Calculated properties

We ran LDA on MgInAlO4 [Imma] and found that its theoretical energy band gap is 2.67 eV.